Calculated properties

HSE06@PBE run on MgCdCl4, sheet, -2% in-plane uniaxial strain perpendicular to the shortest lattice vector finished: electron affinity = 3.05 eV
LDA run on CuSb2Au in No. 65 finished: lowest optical phonon at the zone centre (negative if imaginary) = -31.66 cm⁻¹
TPSS run on TaSSe in P63mc finished: density of states within about 0.2 eV of the Fermi level = 0.787 states/eV per atom
EAM (force field) run on Fe2PtPd in No. 65, at a pressure of 6 GPa finished: volume = 12.6 Å³/atom
PBE+D3(BJ) run on PbGeCO in P3m1 finished: lattice constant a = 3.319 Å, lattice constant c = 6.736 Å, density = 7.954 g/cm³, mean distance to the nearest neighbour = 2.060 Å
PBE run on Ag6SiCrO8 in R3 finished: mean electron effective mass = 0.81 m_e
PBE run on FeCo2Ni in P4/mmm finished: Drude plasma energy (along c) = 6.428 eV, resistivity times mean free path, ρλ (mean over directions) = 6.772 10⁻¹⁶ Ω m², resistivity times mean free path, ρλ (in the basal plane) = 7.154 10⁻¹⁶ Ω m², resistivity times mean free path, ρλ (along c) = 6.119 10⁻¹⁶ Ω m²
PBE+U run on CaPrV2O6 in No. 31 finished: formation energy = -3.06 eV/atom
r2SCAN run on BiPb2TaO6 in No. 12 finished: calculated band gap = 2.04 eV
HSE06@PBE run on SnGeO4 in No. 82, in the SnSiO4 lattice finished: calculated smallest direct gap = 4.546 eV
LDA run on CoFe in No. 8, uniaxially strained by +0.8% along [100] finished: density of states within about 0.2 eV of the Fermi level = 0.769 states/eV per atom, spin polarisation near the Fermi level = -63.43 %, largest spin moment on one atom = 2.717 μB; vs measured: unstrained CoFe (Pm-3m): ordered moment = 2.9 μB (for Fe)
PBE+D3(BJ) run on InAl2P2As in No. 156 (remark: doubtful: it includes the strain energy of another functional's geometry) finished: formation energy = -0.37 eV/atom